At the vdW-DF-cx level, hexagonal AgAs₂Ba₂Li in P6̄m2, no. 187 shows a formation energy from the elements of -1.0 eV/atom.